Calculated properties

## tetragonal Y₂Pt₂Pd₄B (No. 139), neutral H interstitial, 36-atom host supercell
rev-vdW-DF2 results
density of states N(E) averaged over approximately EF ± 0.4 eV: 0.383 states/eV per atom

## orthorhombic Al₃SbAs₂ (No. 63)
HSE06 results
remark: doubtful: it includes the strain energy of another functional's geometry
mixing enthalpy with respect to P63/mmc AlAs and P63/mmc AlSb: 18.67 meV per atom